We ran r2SCAN-D4//ωB97X-D3(BJ) on gaseous CoCp(vtms) (name: (cyclopentadienyl)(vinyltrimethylsilane)cobalt) (remark: the singlet is spin-contaminated, so the true gap is probably about twice this) and found that its S–T gap E_singlet − E_triplet (without ZPVE) is 0.36 eV.
When gaseous CoCp(CO)(py) (name: carbonyl(cyclopentadienyl)(pyridine)cobalt) is calculated with ωB97M-V//ωB97X-D3(BJ) (remark: a ground state's spin is unsure), the S–T gap E_singlet − E_triplet (without ZPVE) is 0.05 eV.
We ran r2SCAN-D4//ωB97X-D3(BJ) on gaseous MnCp(CO)(N2) (name: carbonyl(cyclopentadienyl)(dinitrogen)manganese) (remark: the singlet is spin-contaminated, so the true gap may differ much; a ground state's spin is unsure) and found that its S–T gap E_singlet − E_triplet (without ZPVE) is 0.25 eV.